We ran GGA-PBEsol on Al4Cu5Ta (space group #123) (lattice fixed to that of TaRu5Al4) and found that its ⟨dNN⟩ is 2.575 Å and its mean distance between the Cu site and its first-shell neighbors is 2.769 Å. We ran r2SCAN meta-GGA on Ga2Sr2Si2PN5 (space group #1) (lattice fixed to that of Sr2Al2Si2PN5) and found that its ⟨dNN⟩ is 1.932 Å and its mean distance between the Ga site and its first-shell neighbors is 1.948 Å. When Hf2FeLiO6 (space group #146) (lattice fixed to that of LiFeTi2O6) is calculated with HSE06 hybrid DFT, the ⟨dNN⟩ is 1.939 Å. When ordered SnS0.25Se0.75 (space group #166) (-3.6% strain along [1-100], no Poisson relaxation) is calculated with r2SCAN meta-GGA, the ⟨dNN⟩ is 2.899 Å, the d_min(Sn–first shell) is 2.841 Å and the maximum distance from Sn to its first-shell neighbors is 2.987 Å. When MgZn2Sc2O6 (space group R3m) (on the lattice of MgZn2In2O6) is calculated with r2SCAN meta-GGA, the ⟨dNN⟩ is 2.008 Å and the mean distance between the Sc site and its first-shell neighbors is 2.128 Å. We ran HSE06 hybrid DFT on CsScS2 (space group P63/mmc) (-4.5% uniaxial strain along [1-100], other dimensions held) and found that its ⟨dNN⟩ is 2.768 Å, its d_min(S–first shell) is 2.568 Å and its maximum distance from S to its first-shell neighbors is 2.612 Å. When Au3NbTe4 (space group P-43m) (-3% biaxial strain in the (110) plane, other dimensions held) is calculated with r2SCAN meta-GGA, the ⟨dNN⟩ is 2.692 Å, the d_min(Nb–first shell) is 2.734 Å and the maximum distance from Nb to its first-shell neighbors is 2.734 Å. We ran r2SCAN meta-GGA on VInSe2 (space group #187) (+1.5% [0001]/[1-100] shear strain) and found that its ⟨dNN⟩ is 2.594 Å, its d_min(Se–first shell) is 2.468 Å and its maximum distance from Se to its first-shell neighbors is 2.471 Å.